Simulation summary

Formula, Case, Theory, Remark, Result
sapphire (alumina), substitutional silicon on the oxygen site, DD-RSH-CAM, -, zero phonon line (hole capture at charge +3) 5.66 eV; relaxation energy (hole capture at charge +3) 1.51 eV; mean phonon energy (hole capture at charge +3) 86 meV; lower bound on the Huang Rhys factor (hole capture at charge +3) 17.6; classical barrier to nonradiative capture (hole capture at charge +3) 2.85 eV; emission peak if radiative (hole capture at charge +3) 4.15 eV
densified a-SiO₂, "one Xe atom, at one cell's bottleneck, in a ring of 9 Si and 9 O atoms, centred 1.64 Å from the nearest atom of the undisturbed glass, closest contact Xe to O 2.68 Å", rev-vdW-DF2 on r2SCAN+rVV10 geometries, not checked against measurements; the glass is a bond-switching model, "barrier to permeation (highest point of the easiest path through the glass, relative to the free gas) 4.46 eV; barrier to diffusion (highest point of the easiest path through the glass, relative to the lowest site) 3.58 eV"
gaseous i-C3F7⁻, "singlet, anion of: heptafluoroisopropyl radical", ωB97X-D3(BJ), -, least positive Hirshfeld charge on one F atom -0.17 e; most positive Hirshfeld charge on one F atom -0.11 e; least positive Hirshfeld charge on one C atom -0.30 e; most positive Hirshfeld charge on one C atom 0.13 e
amorphous In-Ga mixed oxide with a molar In-to-Ga ratio of 1:1, "In atom (bonded to 6 O; 3.68 Å from the defect) at interstitial H (charge +1; as a hydroxyl; nearest metals Ga at 2.4 Å, In at 2.7 Å, In at 2.8 Å, Ga at 3.1 Å and Ga at 3.3 Å)", r²SCAN, "such values missed their lab check, which had only other elements; a learned potential made the glass", quadrupole coupling C_Q of ¹¹⁵In 255 MHz; field-gradient asymmetry η 0.82
the gas-phase dissociative ionization e⁻ + Ir(OH) → Ir + OH⁺ + 2 e⁻, -, CCSD(T)//ωB97X-D3(BJ), not checked against measurements, thermochemical threshold energy at 0 K 16.28 eV
Si(100)-(2×1):Br with one Br per dimer Si atom, "one impact of a neutral 15 eV Ar atom, incident along the normal, aimed at a point 0.1 Å from the middle of the widest gap between the top atoms, on a line that passes 1.90 Å from Si 1.2 Å below the top and 0.15 Å from Si 2.5 Å below the top, slab at 0 K, at the moment of the greatest force on the projectile", r2SCAN molecular dynamics, "one trajectory, not a mean", "force on the projectile 11.3 eV/Å; distance from the projectile to the nearest Si atom 1.89 Å; depth of the projectile (below the host's highest atom, negative above it) 0.76 Å"
amorphous Ga-Zn mixed oxide with a molar Ga-to-Zn ratio of 1:2, "H atom (neighbours Zn at 1.72 Å (which has 5 O), Ga at 1.95 Å (4 O); nearest O at 2.28 and 2.29 Å) with the most spin in its sphere at interstitial H (charge 0; as H on metal; nearest metals Zn at 1.7 Å, Ga at 1.9 Å, Ga at 2.7 Å, Zn at 2.9 Å and Ga at 2.9 Å)", LAK on r2SCAN geometries, a learned potential made the glass; the structure isn't a minimum in HSE06; this form is never the stable one in HSE06, net s spin on the atom (in its PAW sphere) 0.223 electrons
aqueous H₂O + Hf(OH)₃(OAl(OH)₂(H₂O)) reaction that gives Al(OH)₃(H₂O) + Hf(OH)₄, "undissociated molecules at 1 mol/L in pure water, no explicit solvent", ωB97M-V/C-PCM//B3LYP-D4, checked against only a few measurements, Gibbs energy of reaction at 25 °C 16.5 kJ/mol